Formula  Space group  Method  Result
BaZn intermetallic  P4/mmm  PBEsol  atomic volume 31.8 Å^3/atom
Zn2SnSe4  I-4  PBEsol  atomic volume 24.7 Å^3/atom
Na2LiInBr4Cl2  P1  r2SCAN  electron effective mass 0.77 mₑ
WNb2Mo3  Cmmm  PET-OMat-S (machine-learned potential)  formation enthalpy -0.05 eV atom⁻¹